First-principles data

Formula	System	Method	Result
the first transition state in the aqueous oxidation of the Si-Ge bond of Si(GeH3)2(OH)-GeH3 (a cluster model of SiGe) by peracetic acid	3 further explicit waters, etchant at 1 mol/L, multistep oxidation; at this point: Si-O forms and 2 H transfers	ωB97M-V/SMD//B3LYP-D4	Si-Ge WBO (bond to leaving group) 0.91; net atomic charge of the silicon centre from intrinsic atomic orbitals 0.73 e; intrinsic atomic orbital (IAO) charge of the departing germanium 0.17 e; forming-bond Si–O Wiberg index 0.25
the intermediate in the aqueous oxidation of the Si-Ge bond of Si(OSiH3)3-GeH3 (a cluster model of SiGe under its native oxide) by peracetic acid	3 further explicit waters, etchant at 1 mol/L, multistep oxidation; at this point: adduct	ωB97M-V/SMD//B3LYP-D4	Si-Ge WBO (bond to leaving group) 0.81; net atomic charge of the silicon centre from intrinsic atomic orbitals 1.52 e; intrinsic atomic orbital (IAO) charge of the departing germanium 0.14 e
intermediate in the aqueous oxidation of the Si-Ge bond of Si(GeH3)F2-GeH3 (a cluster model of SiGe) by HO2⁻	3 further explicit waters, etchant at 1 mol/L, multistep oxidation; at this point: adduct	ωB97M-V/SMD//B3LYP-D4	Si-Ge WBO (bond to leaving group) 0.89; net atomic charge of the silicon centre from intrinsic atomic orbitals 1.26 e; intrinsic atomic orbital (IAO) charge of the departing germanium 0.13 e; Wiberg bond order (WBO) of the new silicon–oxygen bond 0.53
first transition state in the aqueous cleavage of the Si-Ge bond of Si(OSiH3)3-GeH3 (a cluster model of SiGe under its native oxide) by OH⁻	3 further explicit waters, etchant at 1 mol/L, associative path; at this point: Si-O forms	ωB97M-V/SMD//B3LYP-D4	Si-Ge WBO (bond to leaving group) 0.90; net atomic charge of the silicon centre from intrinsic atomic orbitals 1.53 e; intrinsic atomic orbital (IAO) charge of the departing germanium 0.18 e; forming-bond Si–O Wiberg index 0.14
the first transition state in the aqueous cleavage of the Si-Ge bond of SiH2(OH)-Ge(GeH3)3 (a cluster model of SiGe) by F⁻	3 further explicit waters, etchant at 1 mol/L, associative path; at this point: Si-F forms	ωB97M-V/SMD//B3LYP-D4	Si-Ge WBO (bond to leaving group) 0.86; net atomic charge of the silicon centre from intrinsic atomic orbitals 1.00 e; intrinsic atomic orbital (IAO) charge of the departing germanium -0.20 e; forming-bond Si–F Wiberg index 0.17
second transition state in the aqueous oxidation of the Si-Ge bond of SiH(GeH3)(SiH3)-GeH3 (a cluster model of SiGe) by H2O2	3 further explicit waters, etchant at 1 mol/L, multistep oxidation; at this point: Ge-O forms, Si-Ge breaks, O-O breaks and 2 H transfers	ωB97M-V/SMD//B3LYP-D4	Si-Ge WBO (bond to leaving group) 0.61; net atomic charge of the silicon centre from intrinsic atomic orbitals 0.47 e; intrinsic atomic orbital (IAO) charge of the departing germanium 0.07 e
first intermediate in the aqueous cleavage of the Si-Ge bond of SiH(SiH3)2-GeH3 (a cluster model of SiGe) by water	3 further explicit waters, in pure water, direct path with no adduct; at this point: with the bond broken and a new group on the center	ωB97M-V/SMD//B3LYP-D4	Si-Ge WBO (bond to leaving group) 0.07; net atomic charge of the silicon centre from intrinsic atomic orbitals 0.61 e; intrinsic atomic orbital (IAO) charge of the departing germanium -0.35 e; Wiberg bond order (WBO) of the new silicon–oxygen bond 0.63
intermediate in the aqueous oxidation of the Si-Ge bond of Si(GeH3)(OH)2-GeH3 (a cluster model of SiGe) by H2O2 with HCl	3 further explicit waters, etchant at 1 mol/L, its parts already together, multistep oxidation; at this point: adduct	ωB97M-V/SMD//B3LYP-D4	Si-Ge WBO (bond to leaving group) 0.90; net atomic charge of the silicon centre from intrinsic atomic orbitals 1.11 e; intrinsic atomic orbital (IAO) charge of the departing germanium 0.18 e
second transition state for Si–Ge bond cleavage by aqueous F⁻ in the SiGe cluster model SiF3-GeH3	3 further explicit waters, etchant at 1 mol/L, associative path; at this point: Si-O forms	ωB97M-V/SMD//B3LYP-D4	Si-Ge WBO (bond to leaving group) 0.86; net atomic charge of the silicon centre from intrinsic atomic orbitals 1.72 e; intrinsic atomic orbital (IAO) charge of the departing germanium 0.10 e; forming-bond Si–O Wiberg index 0.10
second transition structure along the aqueous reaction pathway for water-induced Si–Ge scission in SiGe modeled as a SiH2(GeH3)-GeH3 cluster	3 further explicit waters, in pure water, associative path; at this point: Si-Ge breaks	ωB97M-V/SMD//B3LYP-D4	Si-Ge WBO (bond to leaving group) 0.37; net atomic charge of the silicon centre from intrinsic atomic orbitals 0.75 e; intrinsic atomic orbital (IAO) charge of the departing germanium -0.26 e
first transition state of Si-Ge bond breaking in the aqueous etching of SiGe by HF (modeled with the SiF3-GeH3 cluster)	3 further explicit waters, etchant at 1 mol/L, associative path; at this point: Si-F forms and 2 H transfers	ωB97M-V/SMD//B3LYP-D4	Si-Ge WBO (bond to leaving group) 0.93; net atomic charge of the silicon centre from intrinsic atomic orbitals 1.69 e; intrinsic atomic orbital (IAO) charge of the departing germanium 0.20 e; forming-bond Si–F Wiberg index 0.12
TS1 for Si–Ge bond cleavage in Si(OH)3-GeH3 (SiGe cluster model) by aqueous HF2⁻	3 further explicit waters, etchant at 1 mol/L, associative path; at this point: Si-F forms and H transfer	ωB97M-V/SMD//B3LYP-D4	Si-Ge WBO (bond to leaving group) 0.86; net atomic charge of the silicon centre from intrinsic atomic orbitals 1.57 e; intrinsic atomic orbital (IAO) charge of the departing germanium 0.12 e; forming-bond Si–F Wiberg index 0.24
the first transition state in the aqueous cleavage of the Si-Ge bond of Si(GeH3)(OH)2-GeH3 (a cluster model of SiGe) by HF2⁻ with NH4⁺	3 further explicit waters, etchant at 1 mol/L, its parts already together, associative path; at this point: Si-F forms	ωB97M-V/SMD//B3LYP-D4	Si-Ge WBO (bond to leaving group) 0.92; net atomic charge of the silicon centre from intrinsic atomic orbitals 1.14 e; intrinsic atomic orbital (IAO) charge of the departing germanium 0.17 e; forming-bond Si–F Wiberg index 0.19
the first intermediate in the aqueous cleavage of the Si-Ge bond of SiH3-GeH3 (a cluster model of SiGe) by HF2⁻	3 further explicit waters, etchant at 1 mol/L, associative path; at this point: adduct	ωB97M-V/SMD//B3LYP-D4	Si-Ge WBO (bond to leaving group) 0.82; net atomic charge of the silicon centre from intrinsic atomic orbitals 0.67 e; intrinsic atomic orbital (IAO) charge of the departing germanium 0.04 e; Wiberg bond order (WBO) of the new silicon–fluorine bond 0.27
the second transition state in the aqueous oxidation of the Si-Ge bond of SiH2(OH)-Ge(GeH3)3 (a cluster model of SiGe) by HO2⁻	3 further explicit waters, etchant at 1 mol/L, multistep oxidation; at this point: Ge-O forms, Si-Ge breaks, O-O breaks and H transfer	ωB97M-V/SMD//B3LYP-D4	Si-Ge WBO (bond to leaving group) 0.54; net atomic charge of the silicon centre from intrinsic atomic orbitals 1.14 e; intrinsic atomic orbital (IAO) charge of the departing germanium -0.20 e
first transition state in the aqueous oxidation of the Si-Ge bond of SiH(GeH3)(SiH3)-GeH3 (a cluster model of SiGe) by H2O2	3 further explicit waters, etchant at 1 mol/L, multistep oxidation; at this point: Si-O forms and 2 H transfers	ωB97M-V/SMD//B3LYP-D4	Si-Ge WBO (bond to leaving group) 0.76; net atomic charge of the silicon centre from intrinsic atomic orbitals 0.37 e; intrinsic atomic orbital (IAO) charge of the departing germanium 0.02 e; forming-bond Si–O Wiberg index 0.31
second transition state in the aqueous oxidation of the Si-Ge bond of Si(GeH3)F2-GeH3 (a cluster model of SiGe) by HO2⁻	3 further explicit waters, etchant at 1 mol/L, multistep oxidation; at this point: Ge-O forms, Si-Ge breaks, O-O breaks and H transfer	ωB97M-V/SMD//B3LYP-D4	Si-Ge WBO (bond to leaving group) 0.61; net atomic charge of the silicon centre from intrinsic atomic orbitals 1.41 e; intrinsic atomic orbital (IAO) charge of the departing germanium 0.09 e
first-formed intermediate in the aqueous reaction of HF2⁻ with the SiGe model cluster Si(GeH3)F2-GeH3 that breaks the silicon–germanium bond	3 further explicit waters, etchant at 1 mol/L, associative path; at this point: adduct	ωB97M-V/SMD//B3LYP-D4	Si-Ge WBO (bond to leaving group) 0.90; net atomic charge of the silicon centre from intrinsic atomic orbitals 1.29 e; intrinsic atomic orbital (IAO) charge of the departing germanium 0.13 e
transition state 2 of the aqueous-phase SiH(OH)2-GeH3 + HF reaction (Si–Ge scission, cluster model of SiGe)	3 further explicit waters, etchant at 1 mol/L, associative path; at this point: Si-Ge breaks	ωB97M-V/SMD//B3LYP-D4	Si-Ge WBO (bond to leaving group) 0.24; net atomic charge of the silicon centre from intrinsic atomic orbitals 1.66 e; intrinsic atomic orbital (IAO) charge of the departing germanium -0.36 e
second saddle point along the reaction coordinate for Si–Ge cleavage by OH⁻ in water (SiGe modeled as a SiHF2-GeH3 cluster)	3 further explicit waters, etchant at 1 mol/L, associative path; at this point: Si-Ge breaks	ωB97M-V/SMD//B3LYP-D4	Si-Ge WBO (bond to leaving group) 0.23; net atomic charge of the silicon centre from intrinsic atomic orbitals 1.71 e; intrinsic atomic orbital (IAO) charge of the departing germanium -0.34 e
second saddle point along the reaction coordinate for Si–Ge cleavage by NH2O⁻ in water (SiGe modeled as a SiH2(GeH3)-GeH3 cluster)	3 further explicit waters, etchant at 1 mol/L, associative path; at this point: Si-Ge breaks	ωB97M-V/SMD//B3LYP-D4	Si-Ge WBO (bond to leaving group) 0.45; net atomic charge of the silicon centre from intrinsic atomic orbitals 0.74 e; intrinsic atomic orbital (IAO) charge of the departing germanium -0.20 e
transition state 1 of the reaction in which water, aided by NH3, splits the Si–Ge bond of the SiGe cluster model SiH2(GeH3)-GeH3 in aqueous solution	3 further explicit waters, etchant at 1 mol/L, direct path with no adduct; at this point: Si-O forms, Si-Ge breaks and H transfer	ωB97M-V/SMD//B3LYP-D4	Si-Ge WBO (bond to leaving group) 0.73; net atomic charge of the silicon centre from intrinsic atomic orbitals 0.56 e; intrinsic atomic orbital (IAO) charge of the departing germanium 0.00 e; forming-bond Si–O Wiberg index 0.34
first intermediate in the aqueous cleavage of the Si-Ge bond of Si(GeH3)(OH)2-GeH3 (a cluster model of SiGe) by water (helped by H3PO4)	3 further explicit waters, etchant at 1 mol/L, associative path; at this point: adduct	ωB97M-V/SMD//B3LYP-D4	Si-Ge WBO (bond to leaving group) 0.81; net atomic charge of the silicon centre from intrinsic atomic orbitals 1.19 e; intrinsic atomic orbital (IAO) charge of the departing germanium 0.04 e
the first transition state in the aqueous oxidation of the Si-Ge bond of SiH2(OH)-Ge(SiH3)3 (a cluster model of SiGe) by H2O2	3 further explicit waters, etchant at 1 mol/L, multistep oxidation; at this point: Si-O forms and H transfer	ωB97M-V/SMD//B3LYP-D4	Si-Ge WBO (bond to leaving group) 0.87; net atomic charge of the silicon centre from intrinsic atomic orbitals 0.96 e; intrinsic atomic orbital (IAO) charge of the departing germanium -0.34 e; forming-bond Si–O Wiberg index 0.34
the first intermediate in the aqueous oxidation of the Si-Ge bond of Si(GeH3)(OH)2-GeH3 (a cluster model of SiGe) by H2O2 with F⁻	3 further explicit waters, etchant at 1 mol/L, its parts already together, multistep oxidation; at this point: adduct	ωB97M-V/SMD//B3LYP-D4	Si-Ge WBO (bond to leaving group) 0.89; net atomic charge of the silicon centre from intrinsic atomic orbitals 1.21 e; intrinsic atomic orbital (IAO) charge of the departing germanium 0.14 e; Wiberg bond order (WBO) of the new silicon–fluorine bond 0.36
the second transition state in the aqueous cleavage of the Si-Ge bond of Si(SiH3)2(OH)-GeH3 (a cluster model of SiGe) by HF	3 further explicit waters, etchant at 1 mol/L, associative path; at this point: Si-Ge breaks	ωB97M-V/SMD//B3LYP-D4	Si-Ge WBO (bond to leaving group) 0.09; net atomic charge of the silicon centre from intrinsic atomic orbitals 1.09 e; intrinsic atomic orbital (IAO) charge of the departing germanium -0.36 e
first intermediate species in the splitting of the Si–Ge linkage of SiH(GeH3)(OH)–GeH3 (a molecular cluster model of SiGe) by HF attack in water	3 further explicit waters, etchant at 1 mol/L, associative path; at this point: adduct	ωB97M-V/SMD//B3LYP-D4	Si-Ge WBO (bond to leaving group) 0.75; net atomic charge of the silicon centre from intrinsic atomic orbitals 1.00 e; intrinsic atomic orbital (IAO) charge of the departing germanium -0.02 e; Wiberg bond order (WBO) of the new silicon–fluorine bond 0.38
first intermediate in the aqueous cleavage of the Si-Ge bond of SiH(GeH3)(SiH3)-GeH3 (a cluster model of SiGe) by water	3 further explicit waters, in pure water, associative path; at this point: adduct	ωB97M-V/SMD//B3LYP-D4	Si-Ge WBO (bond to leaving group) 0.36; net atomic charge of the silicon centre from intrinsic atomic orbitals 0.59 e; intrinsic atomic orbital (IAO) charge of the departing germanium -0.20 e; Wiberg bond order (WBO) of the new silicon–oxygen bond 0.55
first transition state in the aqueous cleavage of the Si-Ge bond of Si(OSiH3)(GeH3)2-GeH3 (a cluster model of SiGe under its native oxide) by OH⁻	3 further explicit waters, etchant at 1 mol/L, associative path; at this point: Si-O forms and H transfer	ωB97M-V/SMD//B3LYP-D4	Si-Ge WBO (bond to leaving group) 0.96; net atomic charge of the silicon centre from intrinsic atomic orbitals 0.62 e; intrinsic atomic orbital (IAO) charge of the departing germanium 0.24 e; forming-bond Si–O Wiberg index 0.10
SiGe model cluster SiH(SiH3)2-GeH3 at the third transition state of its silicon–germanium bond cleavage by HF in aqueous medium	3 further explicit waters, etchant at 1 mol/L, associative path; at this point: H transfer	ωB97M-V/SMD//B3LYP-D4	Si-Ge WBO (bond to leaving group) 0.04; net atomic charge of the silicon centre from intrinsic atomic orbitals 0.71 e; intrinsic atomic orbital (IAO) charge of the departing germanium -0.24 e
the second transition state in the aqueous oxidation of the Si-Ge bond of Si(OH)3-GeH3 (a cluster model of SiGe) by HO2⁻	3 further explicit waters, etchant at 1 mol/L, multistep oxidation; at this point: Ge-O forms, Si-Ge breaks, O-O breaks and H transfer	ωB97M-V/SMD//B3LYP-D4	Si-Ge WBO (bond to leaving group) 0.55; net atomic charge of the silicon centre from intrinsic atomic orbitals 1.68 e; intrinsic atomic orbital (IAO) charge of the departing germanium 0.04 e
the intermediate in the aqueous oxidation of the Si-Ge bond of Si(OSiH3)2(GeH3)-GeH3 (a cluster model of SiGe under its native oxide) by HO2⁻	3 further explicit waters, etchant at 1 mol/L, multistep oxidation; at this point: adduct	ωB97M-V/SMD//B3LYP-D4	Si-Ge WBO (bond to leaving group) 0.87; net atomic charge of the silicon centre from intrinsic atomic orbitals 1.18 e; intrinsic atomic orbital (IAO) charge of the departing germanium 0.13 e